{"formula": "Al1 B4 Tm1", "sg": "Pbam, No. 55", "case": "element: Al", "xc": "r²SCAN", "average screening contribution to the Al 2p3/2 shift [eV]": 0.46}
{"formula": "Li5Rh2AlSi2", "sg": "R3m", "case": "element: Al", "xc": "r²SCAN", "average screening contribution to the Al 2p3/2 shift [eV]": 0.36}
{"formula": "Al1 Pt4 Tm1", "sg": "I4/mmm, No. 139", "case": "element: Al", "xc": "r²SCAN", "average screening contribution to the Al 2p3/2 shift [eV]": 0.56}